| Compound | Symmetry | Case | Method | Remark | Result |
|---|---|---|---|---|---|
| H_O (one H on an O site) in amorphous In-Ga-Zn oxide with In:Ga:Zn = 2:1:2 | - | averaged over sites | HISS + transition-state theory with r²SCAN prefactors | a learned potential made the glass; not checked against measurements; in r2SCAN it would probably ionise first at some sites | log10 of the lowest-barrier hop's rate per second (charge +1, from H on metal to a hydroxyl, at 100 °C) -5.1; log10 of the lowest-barrier hop's rate per second (charge +1, from H on metal to a hydroxyl, at 250 °C) 0.1 |
| antipolar orthorhombic (Pbca) Hf0.5Zr0.5O2 with S on 6.25% of the anion sites | - | 0 GPa, Hf₁₆Zr₁₆O₆₀S₄ quasirandom supercell, single configuration | r²SCAN | not checked against measurements | energy relative to the polar Pca21 phase -13.8 meV per formula unit |
| H₂(ads) on Ru(101̄5) at a preadsorbed dmpd coverage of 1.8 nm⁻² | - | 1.69 nm² cell, dmpd: 2,4-dimethylpentadienyl | rev-vdW-DF2 | this method missed its lab check on clean surfaces; an adsorbed state may be short-lived; it may split as it lands | adsorption energy (negative if bound) -0.55 eV |
| amorphous Al₂O₃ on an amorphous InGaZn₄O₇ substrate | - | O atom (bonded to 1 Al at 1.77 Å and 2 Zn at 1.88 to 2.02 Å; 2.8 Å from the defect's centre; 0.4 Å into the amorphous Al2O3 from the interface) at an O vacancy (charge 0; 0.1 Å into the amorphous Al2O3 from the interface) in a stack | HSE06 | one small model of the interface; includes a wider rearrangement of the stack | intrinsic-atomic-orbital (IAO) charge of O (ground state) -1.13 e |
| hydroxylated α-Al₂O₃(0001) (15.3 bridging OH/nm²) | - | band of the O-H stretch of weakly hydrogen-bonded OH bonded to two Al and Hf (2 modes per cell) at the reacting site before the step O-H* + (O)2HfCl2* → (O)3HfCl* + HCl (earlier: HfCl4 binds at O-H and loses Cl as HCl, then the grafted group loses Cl as HCl to another O-H), in-plane cell area of 1.4 nm² | PBEsol | - | mean length of the stretching bonds 0.983 Å |
| antipolar o-phase (Pbca) of Hf₀.₅Zr₀.₅O₂ in which N replaces 3.12% of the host anions and charge-balancing vacancies take up 1.56% of the O sublattice | - | in-plane cell vectors of the polar phase's (001) plane scaled by 0% biaxial strain, own orientation of lowest energy, one special quasi-random Hf₁₆Zr₁₆O₆₁N₂ cell | r²SCAN+rVV10 | - | mean Bader charge of Hf 2.71 e; mean Bader charge of Zr 2.68 e; mean Bader charge of O -1.36 e; mean Bader charge of N -1.71 e |
| wurtzite GaN (0001) film sandwiched between short-circuited NbO₂-terminated SrNbO₃(001) electrodes | - | 8 cation planes, cubic perovskite SrNbO₃ electrodes strained to the film, single domain | HSE06 band edges on the r²SCAN+rVV10 line-up | this method missed its lab check; an interface reacted; sensitive to the k-mesh; in GaN, electron barriers came out too high and hole barriers too low | electron barrier (interface that the polarization points away from) 1.07 eV; electron barrier (interface that the polarization points toward) 1.26 eV; hole barrier (interface that the polarization points away from) 2.19 eV; hole barrier (interface that the polarization points toward) 2.00 eV |
| reaction of adsorbed Al(C₂H₅)₃Br with adsorbed ZrBr₃ to adsorbed Al(C₂H₅)₂Br and adsorbed Zr(C₂H₅)Br₃ on Al-terminated D0₂₃-ZrAl₃(110) | - | - | harmonic transition-state theory on optB88-vdW//rev-vdW-DF2 | the same calculation in rev-vdW-DF2 missed its lab check on barriers | log10 of the forward rate constant in s⁻¹ (200 °C, per site at unit coverages) 8.7; log10 of the forward rate constant in s⁻¹ (300 °C, per site at unit coverages) 9.3; log10 of the forward rate constant in s⁻¹ (400 °C, per site at unit coverages) 9.7; log10 of the backward rate constant in s⁻¹ (300 °C, per site at unit coverages) 2.6 |
| HfSi2 | Cmcm | free-standing 0.82 nm diameter [100] nanowire, 12 atoms per repeat, as Hf4Si8 | RPBE on rescaled r²SCAN geometries | not checked against measurements; partly reconstructed from the ideal cut | excess energy over the bulk crystal (0 K) 0.877 eV/atom; excess energy per nominal surface area (0 K) 1.75 J/m² |
| hydroxylated anatase TiO2(001), with 4.7 terminal OH per nm² | - | band of the O-H stretch of hydrogen-bonded OH bonded to Ti (the lower in wavenumber of 2 such; 2 modes per cell), 1.3 nm² cell | r²SCAN+rVV10 | such values missed their lab check in r2SCAN+rVV10; the real surface's full reconstruction is left out | harmonic wavenumber (intensity-weighted mean) 2960 cm-1; harmonic wavenumber with D in place of H 2163 cm-1 |
| Si–Si bond cleavage in the silicon cluster model SiH₃-SiH₃ by OH⁻ in aqueous solution | - | no additional explicit waters, 1 M etchant, associative pathway | LC-ωPBE-D3(BJ)/SMD//B3LYP-D4 | this method missed its lab check; with so few waters the separated reactants lie too high, so the etchant seems too reactive | Gibbs energy of the reactant complex relative to the separated reactants (25 °C) 16.0 kJ/mol; Gibbs energy of the first intermediate relative to the separated reactants (adduct, 25 °C) -6.9 kJ/mol; Gibbs energy of the second intermediate relative to the separated reactants (with the bond broken and a new group on the center, 25 °C) -14.9 kJ/mol; Gibbs energy of the third transition state relative to the separated reactants (H transfer, 25 °C) -9.5 kJ/mol; Gibbs energy of the product complex relative to the separated reactants (25 °C) -87.1 kJ/mol |
| aqueous oxidation of the Si-Si bond of SiH(NH2)2-SiH3 (a cluster model of silicon-rich nitride) by H2O2 | - | 3 more waters included explicitly, 1 mol dm⁻³ etchant, oxidation proceeds stepwise | r²SCAN-D4/SMD//B3LYP-D4 | this method missed its lab check; rough, as its top isn't a saddle | Gibbs energy barrier at 25 °C (largest rise from the reactants or any minimum reached first) 47.6 kJ/mol; log10 of the Eyring rate per bond in s⁻¹ (25 °C, 1 mol/L of etchant) 4.4 |
| Ta₂O₅ (amorphous, 4.7 surface OH per nm²) | - | surface O atom (bonded to Ta, and to Ta of the adsorbate; 1.0 Å below the adsorbate-free surface's top heavy atom) beside the adsorbed product of the step O-H* + TaCl5 → O-TaCl4* + HCl, areal coverage of 0.79 per square nanometer | PBEsol ΔSCF on r²SCAN+rVV10 geometries | its lab check passed, but had no case like this; one small patch, and a learned potential made the glass; the surface is metastable, as it has a lower form; the product may have lower forms | core-level O 1s binding energy (from the vacuum level of the adsorbate-free surface, calibrated to one measured line) 535.99 eV; core-level O 1s binding-energy shift (relative to the substrate's own line) 0.65 eV |
| SiCl₄* → SiCl₃* + Cl* on Ni/Si-terminated NiSi(111) with 1.9 Cp/nm² preadsorbed | - | in-plane cell area 1.54 nm² | RPBE//rev-vdW-DF2 | the saddle is mainly another motion than the bond's breaking | energy of the transition state relative to the gas-phase reactant 1.06 eV |
| β-ZrF4(-111) | - | ligand transfer F* + Al(CH3)3 → CH3* + AlF(CH3)2, which hands CH3 to a top Zr atom (originally bonded to 6 F), 1.80 nm² cell | RPBE//r²SCAN+rVV10 | not checked against measurements | energy of the most strongly bound state found (relative to the separated reactants) -0.05 eV; reaction energy (from the most strongly bound state found to the separated products) 0.52 eV |
| monolayer TiOCl₂ (NbOI₂ type) | - | relaxed from a polar initial structure | r²SCAN | not checked against measurements; another form is lower than the polar one | valence band maximum relative to the vacuum above -8.043 eV; conduction band minimum relative to the vacuum above -5.622 eV |
| the reaction AlH3(N(CH3)3)* → AlH3* + N(CH3)3* on Mo(110) precovered with 2.3 acac per nm² | - | 1.75 nm² cell, acac: acetylacetonate | harmonic transition-state theory on r²SCAN+rVV10//rev-vdW-DF2 | the same calculation in rev-vdW-DF2 missed its lab check on clean surfaces' barriers; it may split as it lands; the layer has a lower arrangement that the search missed; only an estimate, as no saddle converged; may be too fast, as any rise to the separated fragments isn't counted | log10 of the forward rate constant in s⁻¹ (200 °C) -1.5; log10 of the forward rate constant in s⁻¹ (300 °C) 1.3; log10 of the forward rate constant in s⁻¹ (400 °C) 3.3 |
| β-Si₃N₄(0001) (OH: 6.0 nm⁻², NH: 6.0 nm⁻²) | - | band of the N-H stretch of hydrogen-bonded NH bonded to two Si (one mode per cell) at the reacting site after the step O-H* + Hf(NMe2)4 → O-Hf(NMe2)3* + HNMe2, in-plane cell area of 1.5 nm² | rev-vdW-DF2 | such values missed their lab check in r2SCAN+rVV10; the product may have lower forms | harmonic wavenumber 3412 cm-1 |
| CH₃C(CH₃)NCCHN* dissociation to CH₃C(CH₂)NCCHN* + H* on the CoSi₂(110) surface exposing both Co and Si | - | - | rev-vdW-DF2 | - | C-H distance in the transition state (breaking bond) 1.63 Å; magnitude of the transition state's imaginary frequency (rigid slab) 641 cm-1; net Bader charge on the adsorbate in the transition state -2.40 e; zero-point correction to the forward barrier -0.14 eV |
| a-In–Ga–Zn–O with cation ratio In:Ga:Zn = 2:3:1 | - | O atom (of a hydroxyl; neighbours Ga at 2.01 Å (which has 5 O), In at 2.18 Å (6 O), In at 2.38 Å (6 O); H at 0.972 Å; 0.97 Å from the defect) at interstitial H (charge +1; as a hydroxyl; nearest metals Ga at 2.5 Å, In at 2.6 Å, In at 2.8 Å, In at 2.8 Å and In at 3.1 Å) | LAK on r²SCAN geometries | such values missed their lab check; a learned potential made the glass; the sign means little, as η is near 1 | quadrupole coupling C_Q of ¹⁷O -6.52 MHz; field-gradient asymmetry η 0.84 |
| breaking of the silicon-silicon bond in SiF₃-SiH₂OH (a molecular model of silicon) by the F⁻ ion in water | - | 3 additional explicit water molecules, 1 M etchant, associative mechanism | ωB97M-V/SMD//B3LYP-D4 | this method missed its lab check; the change with temperature is unreliable | Gibbs energy barrier at 80 °C (largest rise from the reactants or any minimum reached first) 81.4 kJ/mol; log10 of the Eyring rate per bond in s⁻¹ (80 °C, 1 mol/L of etchant) 0.8 |
| orthorhombic Pmc2₁ MgZnO₂ with Sn at 1.3×10²¹ cm⁻³ on 6.25% of Zn sites | - | periodically doped ordered alloy, neutral impurities, r2SCAN cell parameters from before doping, excluding SOC | TASK on r²SCAN geometries | not checked against measurements; one dopant per cell can't show mixed charge states | number of free carriers per dopant in the host's bands 0.00 |
| rutile magnesium fluoride | - | Bi_Mg | G0W0 from r²SCAN + r²SCAN relaxation energies | spin-orbit coupling matters here, and is left out; an unsure finite-size correction; the carriers may be the host's own; a charge may not be stable; the host's gap may be too narrow; not converged with the cell's size; not checked against measurements | transition level above valence band (+2/+1) 1.47 eV |
| gallium arsenide | - | nearest-neighbor C_As–V_As pair, M_tot = 1 μ_B at q = +1, M_tot = 0 μ_B at q = 0 | HSE06 | one charge is never the lowest (negative U); one vibration describes it poorly; such barriers missed their lab check, and real ones can be far lower | classical capture barrier from the configuration-coordinate curves (hole capture at charge 0) 0.19 eV |
| Ni(iPr-amd)2* → Ni(CH₃CH(CH₂)NC(CH₃)NCH(CH₃)CH₃)(iPr-amd)* + H* on Al/Ni-terminated NiAl(110) at a C₂H₅ precoverage of 3.0 nm⁻² | - | 1.64 nm² cell, iPr-amd: N,N'-diisopropylacetamidinate | r²SCAN+rVV10//rev-vdW-DF2 | the same calculation in rev-vdW-DF2 missed its lab check on clean surfaces' barriers; the surface itself rearranges | activation barrier from the adsorbed reactant 1.56 eV |
| gas-phase dissociative electron attachment e⁻ + WCl4(OiPr)2 → WCl3(OiPr)2⁻ + Cl | - | - | r²SCAN-D4//ωB97X-D3(BJ) | not checked against measurements | thermochemical threshold energy at 0 K 0.92 eV |
| silicon dangling bond back-bonded to three carbon atoms near the interface of SiO₂ with the (112̄0) face of 4H-SiC | - | 0.8 Å into the 4H-SiC from interface 1, total charge 0, reaction: Si-H + H2O → Si-OH + H2 | r²SCAN | one path at one site in one model; more than one step, with one saddle converged; the reactants have a lower arrangement; not checked against measurements | forward barrier 1.60 eV |
| aluminum nitride | - | nearest-neighbor S_N–V_Al pair, charge 0, spin 1, about Cs symmetry, nucleus: N with 4 Al at 1.89 to 1.90 Å, 2.9 Å from the atom with the most spin, mean of 2 alike, the lower in isotropic coupling's size of 2 such | HSE06 | - | principal ¹⁴N hyperfine value (smallest in size) 0.82 MHz; principal ¹⁴N hyperfine value (middle in size) 0.83 MHz; principal ¹⁴N hyperfine value (largest in size) 3.55 MHz; core-polarization part of the isotropic ¹⁴N hyperfine coupling -0.81 MHz |
| 3-atom Al cluster on the bare RuAl(110) surface | - | most stable three-dimensional or standing geometry | PBEsol | - | shortest Al-Al distance within the cluster 2.57 Å; shortest distance to a surface Ru atom 2.35 Å; net Bader charge on the cluster 2.02 e; net Hirshfeld spin moment on the cluster 0.0 μB; adhesion energy against the free cluster frozen in this shape (positive if bound) 7.87 eV |
| gallium nitride | - | nearest-neighbor Si_Ga–Fᵢ pair, charge 0, Cs symmetry, local vibrational mode: the 2nd highest of 10 found about its light atoms | PBEsol at r²SCAN's lattice | further local modes may be missing | harmonic wavenumber 766 cm-1 |
| B3-type Zn₀.₆₇Mg₀.₃₃O:Ga with cation-site occupancies of 8.33% Ga and 4.17% compensating vacancies | - | 0 GPa, Zn₂₆Mg₁₆Ga₄O₄₈ quasirandom supercell, single configuration | HSE06 on r²SCAN+rVV10 geometries | this method missed its lab check | calculated band gap (counting any defect levels) 2.8 eV |
| hydroxylated β-Ga₂O₃(010) surface with 5.8 terminal and 5.8 bridging OH groups per nm² | - | O atom (in C4H10AlO; bonded to C and Al, and to Ga of the surface; accepting an H bond from O) of the adsorbed product of the step O-H* + AlMe2(OiPr) → O-AlMe(OiPr)* + CH4, areal coverage of 0.73 per square nanometer | r²SCAN on r²SCAN+rVV10 geometries | the product may have lower forms | Bader charge of O (ground state) -1.33 e; Bader charge of O (with the core hole, counting its charge) -0.79 e; adsorbate's gain of Bader electrons with the core hole (which overstates the charge transfer) 0.20 |